DFT results

Sc2CuAl [P4/mmm]
functional: r²SCAN
ρλ product along the least favorable axis: 14.2 ×10⁻¹⁶ Ω m²

Ti2PdZn3 [Cmmm]
functional: r²SCAN
ρλ product along the least favorable axis: 30.1 ×10⁻¹⁶ Ω m²
spin polarization of the current: 16 %

LaZn [Pnma]
functional: r²SCAN
ρλ product along the least favorable axis: 31.1 ×10⁻¹⁶ Ω m²

Ta4V3Rh [P4/mmm]
functional: r²SCAN
ρλ product along the least favorable axis: 17.2 ×10⁻¹⁶ Ω m²

HfTa2Mo3 [P4/mmm]
functional: r²SCAN
ρλ product along the least favorable axis: 9.81 ×10⁻¹⁶ Ω m²

Ag4Si [P-421c]
functional: r²SCAN
ρλ product along the least favorable axis: 110 ×10⁻¹⁶ Ω m²

BaPdAuSn2 [P4/nmm]
functional: r²SCAN
ρλ product along the least favorable axis: 58.6 ×10⁻¹⁶ Ω m²

ZrNb3Ir6 [P21/m]
functional: r²SCAN
ρλ product along the least favorable axis: 24.5 ×10⁻¹⁶ Ω m²

TiTa2Rh3 [Cmmm]
functional: r²SCAN
ρλ product along the least favorable axis: 17.7 ×10⁻¹⁶ Ω m²
spin polarization of the current: -1 %

MgFe2B6 [Immm]
functional: r²SCAN
ρλ product along the least favorable axis: 64.4 ×10⁻¹⁶ Ω m²

Li8BaAg4 [I4/mmm]
functional: r²SCAN
ρλ product along the least favorable axis: 20.9 ×10⁻¹⁶ Ω m²

CoSi4 [I4/mmm]
functional: r²SCAN
ρλ product along the least favorable axis: 28.6 ×10⁻¹⁶ Ω m²

Sc3Ag2Al [P4/mmm]
functional: r²SCAN
ρλ product along the least favorable axis: 25.5 ×10⁻¹⁶ Ω m²

YbCu2 [Imma]
functional: r²SCAN
ρλ product along the least favorable axis: 17.2 ×10⁻¹⁶ Ω m²

Rh4Zn2InGa [P4/mmm]
functional: r²SCAN
ρλ product along the least favorable axis: 14.4 ×10⁻¹⁶ Ω m²

NbAu4Zn [P4/mmm]
functional: r²SCAN
ρλ product along the least favorable axis: 14.9 ×10⁻¹⁶ Ω m²

Zr2Zn3 [P4/mbm]
functional: r²SCAN
ρλ product along the least favorable axis: 55.5 ×10⁻¹⁶ Ω m²

Mn2Pd5Si [Pbam]
functional: r²SCAN
ρλ product along the least favorable axis: 35.4 ×10⁻¹⁶ Ω m²

Ca3Ni2In7 [Cmmm]
functional: r²SCAN
ρλ product along the least favorable axis: 31.5 ×10⁻¹⁶ Ω m²

IrPtZn6 [Pmm2]
functional: r²SCAN
ρλ product along the least favorable axis: 23.7 ×10⁻¹⁶ Ω m²

CoPt9Al2 [P4/mmm]
functional: r²SCAN
ρλ product along the least favorable axis: 12.7 ×10⁻¹⁶ Ω m²
spin polarization of the current: 8 %

NbIrP [Pnma]
functional: r²SCAN
ρλ product along the least favorable axis: 80.7 ×10⁻¹⁶ Ω m²

Ti6VRh5 [Immm]
functional: r²SCAN
ρλ product along the least favorable axis: 24.4 ×10⁻¹⁶ Ω m²

Sc2Co17C2 [C2/m]
functional: r²SCAN
ρλ product along the least favorable axis: 18.4 ×10⁻¹⁶ Ω m²
spin polarization of the current: 47 %